Computed values

When a neutral Hf-on-Ta antisite in HfTa3C4 [R-3m] (under +3% of biaxial strain in the (111) plane, 32-atom cell, from the pure elements) is calculated with PET-MAD-S 1.6 (machine-learned potential), the formation energy is -1.02 eV.
We ran rev-vdW-DF2 on a neutral W-on-Mo antisite (site 2 of 2) in NbWMo2S8 [Pmm2] (24-atom cell, from the pure elements) and found that its formation energy is 0.21 eV.
When a neutral indium vacancy (V_In) (next to 4 As) in ordered In0.75Ga0.25As0.5Sb0.5 [P-4m2] (32-atom cell, from the pure elements) is calculated with DFT-PBE, the formation energy is 2.81 eV.
We ran rSCAN on a neutral zirconium vacancy (V_Zr) (site 5 of 5) in ZrSc [P3m1] (40-atom cell, Sc-rich) (remark: doubtful: it includes the strain energy of another functional's geometry) and found that its formation energy is 2.31 eV.
When a neutral gallium vacancy (V_Ga) in a sheet of gallium(II) selenide (36-atom cell, Se-rich) is calculated with DFT-PBEsol, the formation energy is 1.65 eV.
We ran SevenNet-l3i5 (machine-learned potential) on a neutral lead vacancy (V_Pb) in TaTiPb2O6 [P4/mmm] (30-atom cell, from the pure elements) and found that its formation energy is -1.79 eV.
We ran DFT-PBEsol on a neutral boron vacancy (V_B) (next to 5 B and 1 C) in rhombohedral boron carbide [R-3m] (60-atom cell, C-rich) and found that its formation energy is 4.58 eV.
When a neutral barium vacancy (V_Ba) in barium ditelluride [I4/mcm] (24-atom cell, Ba-rich) is calculated with PET-OMat-S (machine-learned potential), the formation energy is 4.80 eV.